First-principles data

Pd₂Cu₃Ag₂ in C2/m, no. 12
functional: r²SCAN
electric field gradient (EFG) V_zz at palladium nuclei: -1.09 ×10²¹ V/m²
EFG asymmetry (Pd): 0.81
magnitude of C_Q(Pd): 17.4 MHz
highest pure quadrupole resonance frequency of palladium: 4.73 MHz
electric field gradient (EFG) V_zz at silver nuclei: 1.12 ×10²¹ V/m²
EFG asymmetry (Ag): 0.91

Ca₈PdAg₂ in C2/m, no. 12
functional: r²SCAN
Ca 3d contribution to N(E_F) in states per eV per Ca atom: 0.72
Pd 4d contribution to N(E_F) in states per eV per Pd atom: 0.094
Ag 4d contribution to N(E_F) in states per eV per Ag atom: 0.034

CuP₂O₆ in C2/c, no. 15
functional: r2SCAN+U
largest sphere-integrated spin magnetisation: 0.77 μB

CaLa₂CoO₆ in P1̄, no. 2
functional: r2SCAN+U
electron effective mass at 19° from the a axis: 12 m₀
electron effective mass at 20° from the normal to the ac plane: 20 m₀

Ti4ZnInN2 in P-6m2
functional: r²SCAN
average partial charge on titanium by Bader partitioning: 1.43 e
average partial charge on zinc by Bader partitioning: -0.97 e
average partial charge on indium by Bader partitioning: -0.86 e
average partial charge on nitrogen by Bader partitioning: -1.94 e

Sr-celsian (SrAl₂Si₂O₈) in C2/c, no. 15
functional: HSE06
theoretical direct band gap: 6.56 eV
theoretical band gap in the presence of spin-orbit coupling: 6.54 eV

C₃H₅N₃O₈ in Cmc2₁, no. 36
functional: r2SCAN+rVV10 shifted to the HSE06 gap
refractive index n (λ → ∞): 1.64
optical permittivity ε_opt: 2.69
index of refraction at 589 nm: 1.66
birefringence in the long-wavelength limit: 0.106
birefringence at 589 nm: 0.115
Abbe no.: 43

TlMnSeF2 in P4/mmm
functional: HSE06
theoretical band gap E_g: 0.00 eV

Ti₃CoRh₂ in P4/mmm, no. 123
functional: r²SCAN
theoretical band gap E_g: 0.00 eV

TlCO₃ in R3̄, no. 148
functional: r²SCAN
E(VB) − E(VB−1): 0.09 eV

CrPt₆Al in P4/mmm, no. 123
functional: r²SCAN
resistivity–mean free path product along the worst axis: 10.0 ×10⁻¹⁶ Ω m²
current spin polarization: -7 %

Y2FeB in R3m
functional: r2SCAN+rVV10
resistivity–mean free path product along the worst axis: 42.8 ×10⁻¹⁶ Ω m²
current spin polarization: 73 %